First-principles data

amorphous InGaZnO$_{4}$ (a-InGaZnO$_{4}$), In atom (neighbours O at 2.06, 2.22, 2.31 and 2.41 Å; H at 1.88 Å; nearest metal Ga at 3.28 Å; 1.77 Å from the defect) at an O vacancy with one H 2.9 Å away (charge 0; as H on metal; the missing O was bonded to 3 In and 1 Ga; the metals nearest to the vacant site are In at 1.8 Å, In at 2.2 Å, Ga at 2.2 Å, In at 3.4 Å and In at 3.6 Å) | HSE06 on r2SCAN geometries (remark: not checked against measurements; a learned potential made the glass; it may ionize in a larger cell; this method's Ga and In couplings were 30 to 70% too small in two measured radicals; the isotropic part lacks core polarization; this form is never the stable one in HSE06) | isotropic part of the ¹¹⁵In hyperfine tensor: 1506 MHz | ¹¹⁵In hyperfine coupling tensor principal component (smallest in magnitude): 1450 MHz | ¹¹⁵In hyperfine coupling tensor principal component (intermediate in magnitude): 1452 MHz | A$_{max}$(¹¹⁵In) (hyperfine principal value of largest magnitude): 1617 MHz